Computed values

Formula, System, Theory, Result
gaseous PMe2(iBu), -, PBE0-D3(BJ), shortest P-C distance (centre to ligand) 1.840 Å; longest P-C distance (centre to ligand) 1.849 Å; intrinsic atomic orbital charge on the central P 0.55 e; Bader charge on the central P 1.53 e
gaseous PEt2⁺, "singlet, cation of: diethylphosphorus", ωB97X-D3(BJ), shortest P-C distance (center to ligand) 1.789 Å; longest P-C distance (center to ligand) 1.809 Å; C-P-C angle 103 degrees
gaseous PMe2(iPr), -, PBE0-D3(BJ), shortest P-C distance (centre to ligand) 1.841 Å; longest P-C distance (centre to ligand) 1.859 Å; intrinsic atomic orbital charge on the central P 0.54 e; Bader charge on the central P 1.51 e
gaseous P(CF3)2⁺, "singlet, rearranged, cation of: bis(trifluoromethyl)phosphorus", ωB97X-D3(BJ), shortest P-C distance 1.868 Å